{"compound": "La₂RuPd", "space_group": "Amm2", "method": "OFR2", "remark": "doubtful: it includes the strain energy of another functional's geometry", "formation energy from the elements [eV atom⁻¹]": -0.48}
{"compound": "Cs₂MgPbTe₄", "space_group": "I4̄2m", "method": "LDA+SOC", "formation energy from the elements [eV atom⁻¹]": -0.70}
{"compound": "Na₄Pt₂S₂TeSe", "space_group": "Cm", "method": "DFT-PBEsol", "formation energy from the elements [eV atom⁻¹]": -0.77}
{"compound": "NaAg₂BiBr₆", "space_group": "R3", "method": "rVV10", "remark": "doubtful: it includes the strain energy of another functional's geometry", "formation energy from the elements [eV atom⁻¹]": -0.97}
{"compound": "BiAsSe3", "space_group": "R3m", "method": "vdW-DF3-opt1", "remark": "doubtful: it includes the strain energy of another functional's geometry", "formation energy from the elements [eV atom⁻¹]": -0.22}
{"compound": "CdZnPb₂As₄", "space_group": "I4̄", "method": "DFT-r2SCAN", "formation energy from the elements [eV atom⁻¹]": -0.10}
{"compound": "CuNCO", "space_group": "Cmcm", "method": "MACE-MPA-0+D3(BJ) (machine-learned potential)", "formation energy from the elements [eV atom⁻¹]": 0.28}
{"compound": "CaPbTi₂O₆", "space_group": "Pmm2", "method": "DFT (LDA)", "remark": "doubtful: it includes the strain energy of another functional's geometry", "formation energy from the elements [eV atom⁻¹]": -3.03}
{"compound": "LaCu2Zn2", "space_group": "I4/mmm", "method": "r2SCAN+D3(BJ)", "formation energy from the elements [eV atom⁻¹]": -0.22}
{"compound": "TiPtAuLi", "space_group": "I-4m2", "method": "AM05", "formation energy from the elements [eV atom⁻¹]": -0.57}
{"compound": "Sn₂Pb₂CGe₃", "space_group": "Pmm2", "method": "DFT-r2SCAN", "formation energy from the elements [eV atom⁻¹]": 0.50}
{"compound": "Cs₃La₃Te₂S₄", "space_group": "P1", "method": "r2SCAN+D3(BJ)-ATM", "remark": "doubtful: it includes the strain energy of another functional's geometry", "formation energy from the elements [eV atom⁻¹]": -2.04}